We ran r²SCAN + spin-orbit coupling on monoclinic W2FeNi6 (C2/m) and found that its orbital moments (spins along [−0.21 0 1], W) is 0.003 μB, its orbital moments (spins along [−0.21 0 1], Fe) is 0.062 μB and its orbital moments (spins along b, W) is 0.009 μB. When orthorhombic YMnAl (Imma) is calculated with r²SCAN + spin-orbit coupling, the orbital moments (spins along c, Mn) is 0.005 μB and the orbital moments (spins along b, Mn) is 0.003 μB. We ran r²SCAN + spin-orbit coupling on rhombohedral Cs2CrTe3O12 (R-3m) and found that its orbital moments (spins along [0.13 0.25 1], Cr) is -0.045 μB and its orbital moments (spins along a, Cr) is -0.036 μB. When MnRh6Al5 (Cmmm) is calculated with r²SCAN + spin-orbit coupling, the orbital moments (spins along b, Mn) is 0.016 μB and the orbital moments (spins along c, Mn) is 0.018 μB. When Mg2In3VS8 (R-3m) is calculated with r²SCAN + spin-orbit coupling, the orbital moments (spins along [−0.09 0.09 1], V) is -0.031 μB. We ran r²SCAN + spin-orbit coupling on tetragonal VGaAsO (P4/nmm) and found that its orbital moments (spins along [110], V) is -0.036 μB. When orthorhombic LaMnSi2 (Pnma) is calculated with r²SCAN + spin-orbit coupling, the orbital moments (spins along c, La) is -0.006 μB, the orbital moments (spins along c, Mn) is 0.019 μB, the orbital moments (spins along b, La) is -0.004 μB and the orbital moments (spins along b, Mn) is 0.017 μB. We ran r²SCAN + spin-orbit coupling on orthorhombic Fe6RhPd5 (Immm) and found that its orbital moments (spins along b, Rh) is 0.054 μB and its orbital moments (spins along a, Rh) is 0.051 μB. We ran r²SCAN + spin-orbit coupling on cubic Sr2TaMoO6 (Fm-3m) and found that its orbital moments (spins along c, Ta) is -0.011 μB, its orbital moments (spins along c, Mo) is -0.061 μB, its orbital moments (spins along a, Ta) is -0.001 μB and its orbital moments (spins along a, Mo) is -0.058 μB. When orthorhombic Co2N (Pbcn) is calculated with r²SCAN + spin-orbit coupling, the orbital moments (spins along a, Co) is 0.038 μB and the orbital moments (spins along c, Co) is 0.031 μB. We ran r²SCAN + spin-orbit coupling on hexagonal Mg3CoRh2Sn3 (P-62m) and found that its orbital moments (spins along c, Co) is 0.071 μB. When AgFeBr4 (P-42c) is calculated with r²SCAN + spin-orbit coupling, the orbital moments (spins along c, Fe) is 0.067 μB, the orbital moments (spins along c, Br) is 0.013 μB, the orbital moments (spins along a, Fe) is 0.065 μB and the orbital moments (spins along a, Br) is 0.013 μB. When trigonal MnNi3Al2 (P-3m1) is calculated with r²SCAN + spin-orbit coupling, the orbital moments (spins along c, Mn) is 0.017 μB and the orbital moments (spins along a, Mn) is 0.015 μB. When MgZr3Mn2 (P4/mmm) is calculated with r²SCAN + spin-orbit coupling, the orbital moments (spins along c, Mn) is -0.004 μB and the orbital moments (spins along a, Mn) is -0.001 μB. When orthorhombic MnFe6Ge6 (Immm) is calculated with r²SCAN + spin-orbit coupling, the orbital moments (spins along b, Mn) is 0.024 μB and the orbital moments (spins along c, Mn) is 0.022 μB. When hexagonal CrMn6Ge6 (P6/mmm) is calculated with r²SCAN + spin-orbit coupling, the orbital moments (spins along c, Cr) is -0.005 μB, the orbital moments (spins along c, Mn) is 0.022 μB, the orbital moments (spins along a, Cr) is -0.004 μB and the orbital moments (spins along a, Mn) is 0.018 μB. We ran r²SCAN + spin-orbit coupling on La3Fe2Si2N3 (I4/mmm) and found that its orbital moments (spins along c, Fe) is 0.061 μB, its orbital moments (spins along c, Si) is -0.002 μB, its orbital moments (spins along a, Fe) is 0.047 μB and its orbital moments (spins along a, Si) is -0.001 μB. We ran r²SCAN + spin-orbit coupling on tetragonal FeCuZn6 (P4/mmm) and found that its orbital moments (spins along c, Fe) is 0.062 μB and its orbital moments (spins along a, Fe) is 0.059 μB. When cubic NbFeIrAl (F-43m) is calculated with r²SCAN + spin-orbit coupling, the orbital moments (spins along c, Fe) is 0.033 μB, the orbital moments (spins along c, Ir) is 0.024 μB, the orbital moments (spins along a, Fe) is 0.027 μB and the orbital moments (spins along a, Ir) is 0.010 μB. We ran r²SCAN + spin-orbit coupling on monoclinic Li2MnIrO6 (C2) and found that its orbital moments (spins along [0.17 0 1], Mn) is -0.020 μB, its orbital moments (spins along [0.17 0 1], Ir) is -0.028 μB, its orbital moments (spins along [1 0 0.10], Mn) is -0.019 μB and its orbital moments (spins along [1 0 0.10], Ir) is -0.010 μB. When tetragonal Mn2NiGa (I-4m2) is calculated with r²SCAN + spin-orbit coupling, the orbital moments (spins along c, Ni) is 0.021 μB and the orbital moments (spins along a, Ni) is 0.011 μB. When MnPt9Sn2 (P4/mmm) is calculated with r²SCAN + spin-orbit coupling, the orbital moments (spins along c, Mn) is 0.026 μB and the orbital moments (spins along a, Mn) is 0.028 μB. When tetragonal Hf4CoNi (I422) is calculated with r²SCAN + spin-orbit coupling, the orbital moments (spins along a, Co) is 0.038 μB. We ran r²SCAN + spin-orbit coupling on tetragonal MnInTaO6 (P42nm) and found that its orbital moments (spins along c, Mn) is -0.017 μB and its orbital moments (spins along a, Mn) is -0.022 μB. We ran r²SCAN + spin-orbit coupling on tetragonal Sc4FeIr3 (I4/mmm) and found that its orbital moments (spins along c, Fe) is 0.026 μB. We ran r²SCAN + spin-orbit coupling on Fe4Al2C (I41/amd) and found that its orbital moments (spins along c, C) is 0.003 μB and its orbital moments (spins along b, C) is -0.003 μB. When tetragonal Mn2Pt5Cu (I4/mmm) is calculated with r²SCAN + spin-orbit coupling, the orbital moments (spins along c, Mn) is 0.026 μB and the orbital moments (spins along a, Mn) is 0.020 μB. When tetragonal MoPt12Ga3 (P4/mmm) is calculated with r²SCAN + spin-orbit coupling, the orbital moments (spins along c, Mo) is 0.038 μB and the orbital moments (spins along a, Mo) is 0.028 μB. When rhombohedral Ti3V3Sb2 (R32) is calculated with r²SCAN + spin-orbit coupling, the orbital moments (spins along [0.50 1 0.28], Ti) is -0.002 μB, the orbital moments (spins along [0.50 1 0.28], V) is -0.013 μB and the orbital moments (spins along a, Ti) is -0.002 μB. When VSe2 (R-3m) is calculated with r²SCAN + spin-orbit coupling, the orbital moments (spins along c, Se) is 0.004 μB and the orbital moments (spins along a, Se) is 0.009 μB. We ran r²SCAN + spin-orbit coupling on tetragonal Pd9Pt2Ag (P4/mmm) and found that its orbital moments (spins along c, Pt) is 0.160 μB and its orbital moments (spins along a, Pt) is 0.181 μB. When CsMnZrSe3 (Cmcm) is calculated with r²SCAN + spin-orbit coupling, the orbital moments (spins along b, Mn) is 0.025 μB, the orbital moments (spins along b, Zr) is -0.027 μB, the orbital moments (spins along a, Mn) is 0.026 μB and the orbital moments (spins along a, Zr) is -0.024 μB.